{"formula": "H interstitial in low-density amorphous InGaZnO₄ (5.24 g/cm³)", "case": "168-atom sample no. 1", "xc": "r²SCAN", "remark": "a learned potential made the glass; not checked against measurements; the RPA puts such levels lower in energy", "(+1/-1) CTL below the CBM (minimum-energy site for each charge, hydridic H only at -1) [eV]": -0.63, "+1/-1 transition level depth below the conduction band edge, from the global-minimum site of each charge state [eV]": -0.33}